Calculated properties

Formula	Space group	Case	Method	Remark	Result
ZrSn2Se4Te2	P3m1, trigonal	+0.75% biaxial strain in the (0001) plane	r²SCAN+D3(BJ)	without LO-TO splitting	highest zone-center phonon 244 cm-1
BaB2ZrS3O3	P1	-	MACE-MPA-0 (machine-learned potential)	-	shear modulus (Hill average) 25.30 GPa; Young's modulus (Hill average) 66.38 GPa; Poisson's ratio (Hill average) 0.312; longitudinal speed of sound in a polycrystal 5.023 km/s; transverse speed of sound in a polycrystal 2.625 km/s; elastic Debye temperature 334.6 K
Ti2Se3	R-3c, rhombohedral	+0.5% biaxial strain in the (0001) plane	MACE-MPA-0 (machine-learned potential)	-	volume 21.1 Å³/atom
VMoNbS6	Cm	+2% biaxial strain in the (001) plane	rVV10	without LO-TO splitting	highest zone-center phonon 383 cm-1
NiAs-type SnCu	-	-	r²SCAN	-	density of states within about 0.2 eV of the Fermi level 0.299 states/eV per atom; mean Fermi velocity 11.76 10⁵ m/s
BaSr2V2O8	R3m	-	PET-MAD-S 1.6 (machine-learned potential)	-	highest zone-centre vibration of the computed cell 893.4 cm⁻¹
In2ScAsS3	Cm, monoclinic	-	r²SCAN	-	static dielectric constant 10.0
Sn4Se3S3	P2/m, monoclinic	-	r²SCAN+rVV10	-	mean distance from Se to its 3 nearest neighbours 2.771 Å; mean distance from S to its 3 nearest neighbours 2.696 Å
InBPSb	R3m, rhombohedral	-	LDA+SOC	doubtful: the gap is so narrow that the bands may be inverted	hole mass (harmonic mean over directions) 0.115 m_e
Fe2In3	P-3m1, trigonal	-	PET-OMat-S (machine-learned potential)	-	elastic constant C44 32.20 GPa; Poisson's ratio (Hill average) 0.371; longitudinal speed of sound in a polycrystal 3.490 km/s; transverse speed of sound in a polycrystal 1.581 km/s; elastic Debye temperature 197.4 K
KGaS3	Cmc21, orthorhombic	-	PBEsol	doubtful	mean electronic relative permittivity 8.368; long-wavelength refractive index (mean over directions) 2.893
AcBr2I	Cmcm, orthorhombic	+3% uniaxial strain along [010]	PBEsol	-	volume 33.4 Å³/atom
MgCd4Te5	I-4m2, tetragonal	-3% biaxial strain in the (001) plane	r²SCAN	-	lowest optical phonon at the zone centre (negative if imaginary) 28.01 cm⁻¹
YCo2Ge2	I4/mmm, tetragonal	-	r²SCAN	-	density of states within about 0.2 eV of the Fermi level 0.515 states/eV per atom; Drude plasma energy (mean over directions) 3.931 eV; Drude plasma energy (in the basal plane) 3.173 eV; Drude plasma energy (along c) 5.121 eV; resistivity times mean free path, ρλ (mean over directions) 15.43 10⁻¹⁶ Ω m²; resistivity times mean free path, ρλ (in the basal plane) 20.48 10⁻¹⁶ Ω m²
TaNb2C2	Immm, orthorhombic	on the lattice of ZrNb2C2	LDA	-	density of states within about 0.2 eV of the Fermi level 0.461 states/eV per atom
Ru3PtNi2	P3m1, trigonal	-	PBEsol	-	magnetic moment 0.18 μB/atom
In2Al2P3Sb	R3m, rhombohedral	-	r²SCAN	without LO-TO splitting	highest zone-center phonon 436 cm-1
NaRbS	P42/mmc, tetragonal	-	DSH	-	computed band gap 3.68 eV
ZrHfZn	I4mm, tetragonal	-	HSE06	-	density of states within about 0.2 eV of the Fermi level 0.596 states/eV per atom; mean Fermi velocity 4.535 10⁵ m/s; shear modulus (Hill average) 63.00 GPa; Young's modulus (Hill average) 158.2 GPa; elastic constant C11 183.1 GPa; elastic constant C12 51.26 GPa
ZnAlAsSe	R3m, rhombohedral	-	PBEsol on HSE06 bands+SOC	doubtful	electron mobility at 300 K (mean over directions) 1045 cm²/(V s); electron mobility at 300 K (in the basal plane) 988.4 cm²/(V s); electron mobility at 300 K (along c) 1157 cm²/(V s); electron mobility at 300 K (in the strained plane, on average) 988.4 cm²/(V s); electron mobility at 300 K (normal to the strained plane) 1157 cm²/(V s); hole mobility at 300 K (mean over directions) 134.9 cm²/(V s)
Na2CdSnTe4	I-4, tetragonal	-	SOGGA11	-	volume 42.9 Å³/atom
In2AlP2As	Cm, monoclinic	-	sX-LDA	-	computed band gap 1.15 eV
BaGa2O4 (barium gallate)	P21, monoclinic	-	PBEsol	-	volume 15.6 Å³/atom
RbTlS5	Cm, monoclinic	-	r²SCAN	-	electron effective mass 1.02 m_e
Ba2Ga3Si	P-6m2, hexagonal	-	r²SCAN	-	computed band gap 0.00 eV
Ge5Si	P21	-	PBEsol	without LO-TO splitting	highest zone-center phonon 391 cm-1
GdVO4	P4/nbm	-3% uniaxial strain along [110]	HISS	-	largest spin moment on one atom 6.949 μB; energy relative to the unstrained cell 5.482 meV/atom; uniaxial stress, positive in tension -4.934 GPa
Ag2Ga2SSe3	C2, monoclinic	+1.6% biaxial strain in the (001) plane, other dimensions held	LDA	-	computed band gap 0.31 eV
MgTlSbCl6	P312, trigonal	-	PBEsol	without LO-TO splitting	highest zone-center phonon 283 cm-1
InAl2As3	I-4m2	-	r²SCAN	-	volume 24.6 Å³/atom
RhPt2	P-3m1	-	HSE06	-	density of states within about 0.2 eV of the Fermi level 1.289 states/eV per atom; mean Fermi velocity 4.977 10⁵ m/s
TaW2ReP4	P-6m2	-	HSE06	doubtful: it includes the strain energy of another functional's geometry	formation energy -0.54 eV/atom